Computed values

Q: What does HSE06 hybrid DFT give for monoclinic NaAsTi2O6 (#12)?
A: The mean bond length between the As site and its 6 nearest neighbours is 2.117 Å.

Q: What does DFT (PBEsol) give for LiHg2BSe4 (I-4) (+3% biaxial strain in the (001) plane, other dimensions held) (remark: doubtful)?
A: The mean high-frequency relative permittivity is 10.26 and the long-wavelength index of refraction (isotropic average) is 3.203.